Task: estimate the r2SCAN result for CsAsF4 (space group P21).
Answer: density ρ 3.75 g/cc, energy relative to competing phases -16 meV per atom and cohesive energy 3.73 eV per atom

Q: What does r2SCAN give for hexagonal Ba-Au compound BaAu2 (space group P6/mmm)?
A: The density ρ is 10.36 g/cc, the energy relative to competing phases is -63 meV per atom, the cohesive energy is 3.78 eV per atom and the DOS(E_F) is 0.29 per eV per atom.

Q: What does r²SCAN+rVV10 give for tetragonal AgZn2InTe4 (silver zinc indium telluride) (space group I-42m)?
A: The density ρ is 5.83 g/cc, the energy relative to competing phases is 10 meV per atom and the cohesive energy is 2.80 eV per atom.

Task: estimate the r2SCAN result for orthorhombic Y-Pd-Cu compound YPd7Cu5 (space group Imm2).
Answer: density ρ 10.10 g/cc, energy relative to competing phases 14 meV per atom, cohesive energy 4.36 eV per atom and DOS(E_F) 0.27 per eV per atom

Q: What does r2SCAN give for Mg2Ge3O8 (space group P4332)?
A: The density ρ is 4.67 g/cc, the energy relative to competing phases is 47 meV per atom and the cohesive energy is 5.09 eV per atom.

Task: estimate the r²SCAN+U result for rhombohedral Cr2Sb2O11 (space group R-3m).
Answer: density ρ 3.99 g/cc and energy relative to competing phases 112 meV per atom

Task: estimate the r2SCAN result for hexagonal GaInO3 (space group P6_3/mmc).
Answer: density ρ 6.71 g/cc, energy relative to competing phases -2 meV per atom and cohesive energy 4.72 eV per atom

Q: What does r²SCAN+rVV10 give for orthorhombic La2GeSi2 (space group Cmcm)?
A: The density ρ is 5.72 g/cc, the energy relative to competing phases is 13 meV per atom, the cohesive energy is 5.25 eV per atom and the DOS(E_F) is 0.50 per eV per atom.

Q: What does r²SCAN+rVV10 give for tetragonal Ho-Mg-Sn compound Ho2MgSn2 (space group P4/mbm)?
A: The density ρ is 7.69 g/cc, the energy relative to competing phases is 15 meV per atom and the DOS(E_F) is 0.30 per eV per atom.

Task: estimate the r2SCAN result for orthorhombic Ti-Nb-Sn compound Ti2NbSn (space group Cmcm).
Answer: density ρ 7.09 g/cc, energy relative to competing phases -51 meV per atom, cohesive energy 5.12 eV per atom and DOS(E_F) 0.87 per eV per atom

Q: What does r2SCAN give for LT-PtTiGe?
A: The density ρ is 9.96 g/cc, the energy relative to competing phases is -232 meV per atom and the cohesive energy is 5.72 eV per atom.

Q: What does r²SCAN+rVV10 give for orthorhombic CdMg2SeS2 (space group Cmc2_1)?
A: The density ρ is 3.45 g/cc, the energy relative to competing phases is 59 meV per atom and the cohesive energy is 3.62 eV per atom.